formula & space group & functional & V/N [Å³/atom] \\
\hline
Sn2ZnS3 & P3m1, #156 & MACE-MPA-0 (machine-learned potential) & 30.3 \\